Compound; Symmetry; Theory; Relative energy of the ZrBeSi-type phase in the random-phase approximation [meV/atom]; Absolute value of ΔE_RPA relative to the ZrBeSi structure type [meV/atom]
half-Heusler ScNiSb; F-43m; the RPA on a second structure type (on r2SCAN's orbitals); 252; 252